DFT results

SbB3S6 [P-1, triclinic], gap: HSE06, wavelength: 589, thickness: 500; r²SCAN with spin-orbit coupling, by independent particles and with the shift to HSE06's gap; difference in optical absorption threshold between polarizations including spin-orbit interaction 0.10 eV; optical absorption coefficient at 589 nm including spin-orbit coupling 0 per μm; solar cell efficiency limit η_max at 500 nm absorber thickness including spin-orbit interaction 2.5 %; ε∞ (IPA+SOC) 5.08; Abbe number with SOC 10.9